rhombohedral ZnSn(BO3)2 (space group R-3) by r²SCAN => heat of formation -2.2 eV atom⁻¹
cubic Ga2Al2C3 (space group F-43m) by r²SCAN => heat of formation 0.2 eV atom⁻¹